First-principles data

According to a constant relaxation time in r²SCAN with spin-orbit coupling, Rb2Ni3S4 (Fmmm) (temperature: 600, doping: 21) has a thermopower at 600 K for electron doping of 10²¹ cm⁻³ within the constant scattering time approximation of -153 μV/K and a thermopower at 600 K for hole doping of 10²¹ cm⁻³ within the constant scattering time approximation of 165 μV/K.
At the a constant relaxation time in r²SCAN with spin-orbit coupling level, K2HCl (P4/mmm) (temperature: 600, doping: 21) shows a thermopower at 600 K for electron doping of 10²¹ cm⁻³ within the constant scattering time approximation of -88 μV/K and a thermopower at 600 K for hole doping of 10²¹ cm⁻³ within the constant scattering time approximation of 227 μV/K.
At the a constant relaxation time in r²SCAN with spin-orbit coupling level, alpha-PdCl2 (temperature: 600, doping: 21) shows a thermopower at 600 K for electron doping of 10²¹ cm⁻³ within the constant scattering time approximation of -232 μV/K and a thermopower at 600 K for hole doping of 10²¹ cm⁻³ within the constant scattering time approximation of 98 μV/K.
At the Boltzmann transport at a constant relaxation time (r²SCAN's bands fitted to HSE06's, with spin-orbit coupling) level, Mo3Se2S4 (C2/c) (temperature: 600, bands: hse06, doping: 21) shows a thermopower at 600 K for electron doping of 10²¹ cm⁻³ within the constant scattering time approximation of -123 μV/K, a m*_cond (n-type, n = 10²¹ cm⁻³, T = 600 K) of 0.83 m₀, a complexity factor N_v*K* for n-type doping of 10²¹ carriers/cm³ at 600 K of 4.7, a doping-optimized n-type power factor at 600 K for a 10 fs scattering time of 51.7 μW/(cm K²), a (S²σ)_max for electron doping along the highest-PF axis (CRTA, τ = 10 fs, T = 600 K) of 62.6 μW/(cm K²) and an n-type power factor anisotropy at 600 K (best-axis peak over worst-axis value at the same doping) of 1.9.
At the a constant relaxation time in r²SCAN with spin-orbit coupling level, Tl3NbSe4 (I-43m) (temperature: 600, doping: 21) shows a thermopower at 600 K for electron doping of 10²¹ cm⁻³ within the constant scattering time approximation of -156 μV/K and a thermopower at 600 K for hole doping of 10²¹ cm⁻³ within the constant scattering time approximation of 127 μV/K.
According to a constant relaxation time in r²SCAN with spin-orbit coupling, Tl2PdBr2Cl2 (Cmmm) has a thermopower at 600 K for electron doping of 10²¹ cm⁻³ within the constant scattering time approximation of -71 μV/K and a thermopower at 600 K for hole doping of 10²¹ cm⁻³ within the constant scattering time approximation of 51 μV/K.
At the a constant relaxation time in r²SCAN with spin-orbit coupling level, TiSe3 (Cmcm) (temperature: 600, doping: 21) shows a thermopower at 600 K for electron doping of 10²¹ cm⁻³ within the constant scattering time approximation of -132 μV/K and a thermopower at 600 K for hole doping of 10²¹ cm⁻³ within the constant scattering time approximation of 81 μV/K.
At the Boltzmann transport at a constant relaxation time (r²SCAN's bands fitted to HSE06's, with spin-orbit coupling) level, double perovskite Ba2MgWO6 (temperature: 600, bands: hse06, doping: 21) shows a thermopower at 600 K for electron doping of 10²¹ cm⁻³ within the constant scattering time approximation of -151 μV/K, a m*_cond (n-type, n = 10²¹ cm⁻³, T = 600 K) of 1.50 m₀, a complexity factor N_v*K* for n-type doping of 10²¹ carriers/cm³ at 600 K of 3.0, a doping-optimized n-type power factor at 600 K for a 10 fs scattering time of 43.2 μW/(cm K²), a (S²σ)_max for electron doping along the highest-PF axis (CRTA, τ = 10 fs, T = 600 K) of 43.2 μW/(cm K²) and an n-type power factor anisotropy at 600 K (best-axis peak over worst-axis value at the same doping) of 1.0.
At the a constant relaxation time in r²SCAN with spin-orbit coupling level, K2Se2 (Cmce) (temperature: 600, doping: 21) shows a thermopower at 600 K for electron doping of 10²¹ cm⁻³ within the constant scattering time approximation of -141 μV/K and a thermopower at 600 K for hole doping of 10²¹ cm⁻³ within the constant scattering time approximation of 143 μV/K.